SiMeCl3 adsorbed on bare α-Al2O3(0001), coverage 0.73 per nm², intact; r²SCAN+rVV10 (remark: at best metastable, as a reacted form is lower in r2SCAN+rVV10); shortest Cl-Al bond length between adsorbate and surface: 2.42 angstrom; largest change in Si–Cl bond distance upon adsorption: 0.077 angstrom; largest change in Si–C bond distance upon adsorption: -0.017 angstrom; largest change in C–H bond distance upon adsorption: 0.004 angstrom